PbBr3 (space group C2/m, No. 12) (+2.25% shear deformation between [100] and [010]) was studied in GW (G0W0 from HSE06), where its theoretical band gap equals 3.72 eV.
Within PBEsol, YAgSSe (space group Cmm2, No. 35) is found to have a bulk modulus B_0 of 64 GPa.